First-principles data

Calculations on Ag1 F5 Hf1 (space group Immm) with DFT (r2SCAN) (remark: has imaginary modes) yield a most negative phonon frequency of -19 cm-1, a maximum phonon wavenumber of 657 cm-1 and a maximum ωLO(Γ) of 623 cm-1. Calculations on P5 Sb1 (space group Cm) (600 K) with r2SCAN+rVV10 yield a 50% quantile of the κL-weighted phonon frequency distribution for a 100 nm grain size of 96 cm-1 and a 90% quantile of the κL-weighted phonon frequency distribution for a 100 nm grain size of 221 cm-1. Calculations on CsNiCl3 (space group P63/mmc) (at 300 K) with r2SCAN+U+rVV10 yield a median group velocity vg of the heat carriers in the direction of maximum thermal conductivity of 2.2 km s⁻¹ and a median phonon scattering time for heat-carrying modes in the direction of best heat conduction of 2.6 ps. Calculations on GaAl3P4 (space group P-43m) with DFT (r2SCAN) yield a one-dimensional r.m.s. amplitude of vibration of gallium atoms at 0 K of 0.042 Å, a one-dimensional r.m.s. amplitude of vibration of aluminum atoms at 0 K of 0.051 Å and a one-dimensional r.m.s. amplitude of vibration of phosphorus atoms at 0 K of 0.047 Å.